With SevenNet-l3i5+D3(BJ) (machine-learned potential), we obtain for AlCl5H2 in P1 a formation energy of -1.08 eV per atom.
Calculations on Pb2SnHf3O9 in Cmmm with MACE-MPA-0 (machine-learned potential) yield a formation energy of -2.67 eV per atom.
Calculations on TaAsS in P4/nmm with RPA@r²SCAN yield a formation energy of -0.39 eV per atom.
With LDA, we obtain for Cu4Hg2SiGeS8 in Amm2 (remark: doubtful: it includes the strain energy of another functional's geometry) a formation energy of -0.45 eV per atom.
Calculations on cesium manganese chloride (Cs3MnCl5) in I4/mcm with PET-OMat-S (machine-learned potential) yield a formation energy of -1.91 eV per atom.
With MACE-MPA-0 (machine-learned potential), we obtain for tungsten molybdenum nitride (W5MoN6) in P3m1 a formation energy of -0.17 eV per atom.
With PBEsol, we obtain for AsC3In5 in P6_3mc a formation energy of 0.80 eV per atom.
With PBEsol, we obtain for Hf2Mo3Fe intermetallic in R-3m a formation energy of -0.16 eV per atom.
Calculations on C4H12I6O4Ta2 in P-1 with rVV10 yield a formation energy of -0.76 eV per atom.
Calculations on SnP2 in Pa-3 with HSE06 (remark: doubtful: it includes the strain energy of another functional's geometry) yield a formation energy of 0.01 eV per atom.
Calculations on Cu3In intermetallic in Pmmn with MACE-MPA-0 (machine-learned potential) yield a formation energy of 0.00 eV per atom.
Calculations on RuIr6Ni intermetallic in P4/mmm with HSE06 yield a formation energy of 0.03 eV per atom.
With r²SCAN+D3(BJ), we obtain for HfSe2SnTe2 in P3m1 a formation energy of -0.75 eV per atom.
Calculations on Fe4IrGa5 intermetallic in P4/mmm with PBEsol yield a formation energy of -0.20 eV per atom.
With r2SCAN, we obtain for Ti2Ni6B in Fm-3m a formation energy of -0.33 eV per atom.
Calculations on Cs3FO4S in I4/mcm with HSE06 yield a formation energy of -2.16 eV per atom.
With PET-MAD-S 1.6+D3(BJ) (machine-learned potential), we obtain for scandium niobium fluoride (ScNbF8) in Amm2 a formation energy of -3.65 eV per atom.
Calculations on Be2ZnSSe2 in Cmc21 with PBEsol yield a formation energy of -0.82 eV per atom.
Calculations on Pt4CuAl3 intermetallic in P2/m with optB86b-vdW yield a formation energy of -0.81 eV per atom.
With PET-OMat-S (machine-learned potential), we obtain for Nb3Ni2Si3Ge in Cm a formation energy of -0.46 eV per atom.
Calculations on ZrTiSnS6 in R-3 (R-3 order with 100% unlike pairs) with PET-OMAD-S+D3(BJ) (machine-learned potential) (remark: doubtful: it relaxed to a cell whose proportions differ from the given one's by over 8%) yield a formation energy of -1.18 eV per atom.
With RPA@r²SCAN, we obtain for Nb2Ni intermetallic in Cmmm (Cmmm-ordered) a formation energy of -0.01 eV per atom.
Calculations on Nb2CrAg intermetallic in P4/mmm with PBEsol yield a formation energy of 0.21 eV per atom.
Calculations on Al4GeO10Zr in Amm2 with SevenNet-l3i5 (machine-learned potential) yield a formation energy of -2.75 eV per atom.